formula	space group	system	functional	result
CoNi2Cu3Al6	Pm	-	PBEsol	magnetic moment per atom 0.0 μ_B/atom
Ba2ZnF6	I4/mmm	-2% isotropic strain within the (110) plane	PET-OMAD-S+D3(BJ) (machine-learned potential)	volume per atom 14 Å3/atom
Ag2HgSnSTe3	Cc	-	r2SCAN	K0 43 GPa
LuScTa2O8	P2	+1.5% biaxial strain in the (100) plane, other dimensions held	LAK	calculated smallest direct gap 4.734 eV